Q: What does DD-PBE0 on HSE06 geometries give for a defect pair of a La-site vacancy and a Hf-for-La substitution (V_La–Hf_La) in A-type La₂O₃ (charge +1, spin 1/2, about C1 symmetry, nucleus: La with 7 O at 2.26 to 2.81 Å, 3.35 Å from the atom with the most spin) (remark: a lower, rearranged state exists; the isotropic part lacks core polarization)?
A: The ¹³⁹La Fermi contact hyperfine coupling is 12.6 MHz and the ¹³⁹La dipolar hyperfine term A_dip (A∥ = A_iso + 2A_dip) is 10.2 MHz.